[r2SCAN+SOC] CuCs2BrCl6 (No. 139): spin-splitting energy ΔE (VB) = 0.00 meV, spin-splitting parameter α of the valence band = 0.00 eV Å, spin splitting of the conduction band = 0.00 meV, spin-splitting strength α in the conduction band = 0.00 eV Å